DFT results

ωB97M-V//r2SCAN+rVV10 run on hydroxylated (1̄11) surface of monoclinic ZrO₂, with 4.5 bridging OH groups per nm², reaction Ru(tmm)(CO)3 → Ru(tmm)(CO)2* + CO (Ru(tmm)(CO)3 = tricarbonyl(trimethylenemethane)ruthenium) at a full inhibitor layer of trimethoxy(propyl)silane (bound by Si(nPr)(OMe)3 + H* → SiC5H13O2* + CH4O; 2.3 per nm²), less one molecule per cell,, slab cell with a surface area of 1.33 nm² (remark: not checked against measurements) finished: transition-state energy (relative to the separated reactants) = 0.55 eV, activation barrier (from the adsorbed state) = 1.75 eV, shift of the transition-state energy by the inhibitor (inhibited less uninhibited surface, each at its best site) = -0.14 eV, reaction energy (from the separated reactants to the adsorbed products) = 0.47 eV, reaction energy (from the separated reactants to the separated products) = 0.47 eV
HSE06 run on C (space group Fd-3m), Al on C's site next to As on C's site, in its lowest form at each charge (remark: the pair may not be bound) finished: change in formation energy at a hydrostatic volume change of -1.5% (charge +1, Fermi level at the valence band top) = 823 meV, change in formation energy at a hydrostatic volume change of +1.5% (charge +1, Fermi level at the valence band top) = -807 meV, change in formation energy at -2% biaxial strain in the (001) plane in the most favourable orientation (charge +1, Fermi level at the valence band top) = 2061 meV, change in formation energy at +2% biaxial strain in the (001) plane in the most favourable orientation (charge +1, Fermi level at the valence band top) = -1659 meV, change in formation energy at -1% strain under uniaxial stress along [110] in the most favourable orientation (charge +1, Fermi level at the valence band top) = 400 meV, change in formation energy at +1% strain under uniaxial stress along [110] in the most favourable orientation (charge +1, Fermi level at the valence band top) = -528 meV
PBE0-D3(BJ)//ωB97X-D3(BJ) run on gas-phase dissociation Ru(chd)(CO)2 → Ru(chd)(CO) + CO, chd: 1,3-cyclohexadiene (remark: not checked against measurements) finished: bond dissociation energy at 0 K = 2.00 eV
optB88-vdW//rev-vdW-DF2 run on atomic O adsorbed on Si-terminated tetragonal MoSi2(112) precovered with 14.5 O per nm², lateral cell area: 1.24 nm² (remark: the same calculation in rev-vdW-DF2 missed its lab check on clean surfaces; the surface itself rearranges; the layer has a lower arrangement that the search missed; may include a further rebuilding of the surface) finished: formation energy (against H2O(g) and H2(g)) = -0.98 eV, change in adsorption energy from the clean surface (positive if weaker) = 0.04 eV
optB88-vdW//rev-vdW-DF2 run on elementary step CH₃C(C)CH* → CH₂C(C)CH* + H* on the N-terminated (101̄1) surface of ε-phase TaN (remark: the same calculation in rev-vdW-DF2 missed its lab check) finished: activation barrier from the adsorbed reactant = 1.28 eV
r²SCAN run on amorphous InGaZnO4, Zn atom (bonded to 5 O; 3.82 Å from the defect) at an O vacancy holding one H (charge +1; as H on metal; the missing O was bonded to 3 In and 1 Ga; nearest metals In at 1.9 Å, In at 2.1 Å, Ga at 2.4 Å, In at 2.4 Å and Ga at 3.3 Å) (remark: not checked against measurements; a learned potential made the glass; includes a lasting rearrangement of the glass; without the cell's charged background, about 0.2 eV higher per unit of positive charge; with the core hole its sign may differ) finished: initial-state Zn 1s binding-energy shift (relative to its element's mean in the defect-free film) = -0.43 eV, initial-state Zn 1s binding-energy shift (relative to the same atom without the defect) = -0.01 eV
ωB97M-V//ωB97X-D3(BJ) run on gas-phase reaction MoOCl4 + Si(OH)2(OSiH3)2 → MoO(OSi(OH)(OSiH3)2)Cl3 + HCl, second reactant: a molecular model of a geminal silanol; surface modeled: silica finished: Eckart tunneling factor at the highest transition state (100 °C) = 1.4, Eckart tunneling factor at the highest transition state (200 °C) = 1.2, Eckart tunneling factor at the highest transition state (300 °C) = 1.2, Eckart tunneling factor at the highest transition state (400 °C) = 1.1
ωB97M-V/SMD//B3LYP-D4 run on second reaction intermediate (IM2) in the aqueous-phase Zr–O scission of the ZrO₂ model cluster ZrF₃-OZr(OH)₃ by H₃PO₄, 3 further explicit waters, etchant at 1 mol/L, a path on which the metal first binds the new group; at this point: with the bond whole and a new group other than water on the metal finished: Zr-O Wiberg bond order (bond to the leaving group) = 0.37, intrinsic atomic orbital charge on the central Zr = 1.88 e, intrinsic atomic orbital charge on the leaving O = -0.82 e
RPBE//r2SCAN+rVV10 run on bare TiN(100), (dimethylamino)trimethylsilane adsorbed, 1.16 nm² cell (remark: not checked against measurements) finished: molecular adsorption energy (negative if bound) = 0.67 eV
r²SCAN run on InP (space group F-43m), coherent twin boundary on (111), a rotation twin, under 2% tensile biaxial strain in the plane finished: expansion normal to the fault = 0.013 Å, step in an electron's potential energy across the fault (going towards the cation face) = 0.025 eV
r2SCAN+rVV10 run on HF-dosed SiO₂ (0001) surface (α-quartz, initially 9.7 geminal Si-OH per nm²) after adsorption of 4.2 HF per nm², A = 1.44 nm² per surface cell (remark: a rebuilt layer, which a real surface needn't reach) finished: mean Bader charge before the modification (surface Si bonded to 1 F of the added atoms) = 3.35 e, mean Bader charge after the modification (surface Si bonded to 1 F of the added atoms) = 3.36 e, mean length of the intact back bonds to O before the modification (surface Si bonded to 1 F of the added atoms) = 1.620 Å, mean length of the intact back bonds to O after the modification (surface Si bonded to 1 F of the added atoms) = 1.610 Å
r2SCAN molecular dynamics run on one-layer-thick 2D MoS₂, one impact of a neutral 25 eV Ar atom, incident along the normal, on a line that passes 0.98 Å from S at the top and 1.12 Å from Mo 1.6 Å below the top, slab at 0 K, depths below the host's highest atom, negative above it (remark: one trajectory, not a mean) finished: kinetic energy of the projectile (at 72 fs) = 1.45 eV, kinetic energy of the projectile (at 92.3 fs) = 2.72 eV, kinetic energy of the projectile (at 109.3 fs) = 3.46 eV, kinetic energy of the projectile (at 140 fs) = 3.84 eV, kinetic energy of the projectile (at 155.1 fs) = 3.84 eV
r2SCAN-D4//PBE0-D3(BJ) run on the gas-phase reaction TiI4 → TiI3 + I finished: bond dissociation enthalpy at 298 K = 257.4 kJ/mol
r2SCAN+rVV10 run on one titanium atom on an unsupported InSe monolayer with one selenium vacancy on the upper side, saddle-point geometry for through-sheet diffusion finished: deformation energy of the sheet = 2.84 eV
PBE0-D3(BJ)//ωB97X-D3(BJ) run on gas-phase EI fragmentation pathway HfF₃(NH₃) + e⁻ → [HfF₃]⁺ + NH₃ + 2e⁻ (remark: not checked against measurements) finished: thermochemical threshold energy at 0 K = 8.94 eV
a mean-field microkinetic model on rev-vdW-DF2 (worse than guessing on published processes) run on thermal ALD of Ir on Ir(211) using Ir(CH₂CHCH₂)(CO)₃ and CH₃OH, doses: 10 Pa for 2 s then 100 Pa for 10 s, with 5 s purges (remark: this model missed its lab check; every site acts as a step edge in the model; the precursor already loosens a ligand as it lands; the model has no sink for the precursor's carbon, so any that stays limits growth; by-products leave only because the model's crowding weakens their binding; unlimited, CVD-like growth from an endless supply of gas, with solid C favoured) finished: net Ir growth per cycle (300 °C) = 22 atoms/nm², net Ir growth per cycle (400 °C) = 180 atoms/nm²